Calculated properties

ωB97X-D3(BJ) predicts that the saddle point for the gas-phase BBr3 + HCl → BBr2Cl + HBr protonolysis reaction (singlet PES) has a H-Br distance (forming bond) of 1.68 Å and a Mayer bond order of the incipient H···Br bond of 0.48.
ωB97X-D3(BJ) gives the transition state of the gas-phase reaction MoO2Br2 + SiF(OH)(OSiH3)2 → MoO2(OSiF(OSiH3)2)Br + HBr (singlet path; second reactant: a molecular model of a silanol beside a fluoride; surface modeled: silica) a H-Br distance (forming bond) of 1.55 Å and a Mayer bond order of the incipient H···Br bond of 0.69.
ωB97X-D3(BJ) predicts that the transition state for the gas-phase silylation reaction NbBr5 + SiH4 → Nb(SiH3)Br4 + HBr (singlet PES) has a H-Br distance (forming bond) of 1.49 Å and a Mayer bond order of the incipient H···Br bond of 0.71.
ωB97X-D3(BJ) gives a protonolysis intermediate (NbBr5 + N2H4 → Nb(NH2NH)Br4 + HBr, gas phase) (singlet, of the bonds that change in the reaction only the original H-N and the new Nb-N are present) a H-Br bond distance (bond that forms during the reaction) of 2.12 Å and a H-Br Mayer bond order (bond formed by the reaction) of 0.27.
ωB97X-D3(BJ) predicts that the saddle point for the gas-phase MoBr4 + HI → MoBr3I + HBr protonolysis reaction (along the triplet reaction path) has a H-Br distance (forming bond) of 1.48 Å and a Mayer bond order of the incipient H···Br bond of 0.79.
ωB97X-D3(BJ) gives the saddle point for the gas-phase BBr3 + N2H4 → BBr2NHNH2 + HBr protonolysis reaction (singlet PES) a H-Br distance (forming bond) of 1.84 Å and a Mayer bond order of the incipient H···Br bond of 0.43.
ωB97X-D3(BJ) gives the gas-phase reaction MoO2Br2 + Si(OOH)(OSiH3)3 → MoO2(OOSi(OSiH3)3)Br + HBr (second reactant: a molecular model of a hydroperoxide; surface modeled: silica) a H-Br distance (new bond, second product) of 1.42 Å and a Mayer bond order of the second product's new hydrogen–bromine bond of 0.99.
ωB97X-D3(BJ) gives the transition state of the gas-phase protolysis MoO2Br2 + HI → MoO2BrI + HBr (singlet path) a H-Br distance (forming bond) of 1.79 Å and a Mayer bond order of the incipient H···Br bond of 0.35.
ωB97X-D3(BJ) predicts that the saddle point for the gas-phase SiBr4 + HCl → SiBr3Cl + HBr protonolysis reaction (singlet PES) has a H-Br distance (forming bond) of 1.86 Å and a Mayer bond order of the incipient H···Br bond of 0.30.
ωB97X-D3(BJ) gives the reactant complex of the gas-phase protolysis BBr3 + CH3OH → BBr2OCH3 + HBr (singlet) a H-Br bond distance (bond that forms during the reaction) of 2.68 Å and a H-Br Mayer bond order (bond formed by the reaction) of 0.03.
ωB97X-D3(BJ) predicts that the prereaction complex for gas-phase formation of Sc(CH3O)Br2 and HBr from ScBr3 and CH3OH by protonolysis (in the singlet electronic state) has a H-Br bond distance (bond that forms during the reaction) of 3.25 Å and a H-Br Mayer bond order (bond formed by the reaction) of 0.00.